DFT results

With r²SCAN+U, we obtain for AlMoO₉P₂ (space group P4/ncc) a net magnetization of 0.00 Bohr magnetons per atom.
With DFT-r2SCAN, we obtain for ScPtP (space group Pnma) an elastic shear modulus of 69 GPa and a Young modulus of 180 GPa.
Calculations on defect chalcopyrite Al₂HgSe₄ with DFT-r2SCAN yield a density of 5.19 g/cc, a formation energy with respect to competing phases of -36 meV atom⁻¹ and a crystal binding energy relative to isolated atoms of 3.37 eV per atom. When Al2HgSe4 (spinel, Fd-3m) is measured, the density is 6.06 g/cm³ (metastable high-pressure phase, X-ray density).
With r²SCAN+rVV10, we obtain for Bi₂Ba₂Se₂S₃ (space group Amm2) a cell volume per atom of 29.6 Å3/atom.
With r²SCANh, we obtain for In₅RbS₈ (space group C2/m) a calculated VBM–CBM gap of 2.52 eV.
With r²SCAN+U+rVV10, we obtain for lead nickelate (PbNiO₃) (space group R3c) a net magnetization of 0.00 Bohr magnetons per atom.
With DFT-r2SCAN, we obtain for NbRbB₂O₆ (space group Pmn2₁) an elastic shear modulus of 27 GPa and a Young modulus of 68 GPa.
With DFT-r2SCAN, we obtain for antiperovskite BiMg₃N a calculated VBM–CBM gap of 1.12 eV.
Calculations on K4H3(BH4) (space group R3m) with a fit to the RPA's screening (on r²SCAN's bands) yield an inverse screening length μ of 1.17 Å⁻¹.
With DFT-HSE06, we obtain for BaBOF₃ (space group Ama2) a calculated VBM–CBM gap of 8.01 eV.
Calculations on Hg₄SeS₃ (space group Pm) (compare: mixture) with PBEsol against the same mixture yield a PBEsol decomposition energy ΔE_decomp (compound minus competing-phase mixture) of 39 meV atom⁻¹.
With DFT-r2SCAN, we obtain for BeSrGe (space group P4/nmm) a bulk modulus B of 47 GPa.